First-principles data

Ni<sub>2</sub>Co<sub>5</sub>Ge<sub>4</sub> [P3m1, #156], Pt-on-Co substitution (next to 7 Co, 6 Ge and 1 Ni), 1/15 substitution by r2SCAN → cell length a 3.969 angstrom, c lattice constant 9.919 angstrom, mean dopant–neighbour distance over the 14 closest atoms 2.658 angstrom, relative change in volume per atom 0.813 %
Y<sub>2</sub>C (diyttrium carbide), (10-11)-oriented film, ~9 Å thick by PBEsol → electron work function 2.7 eV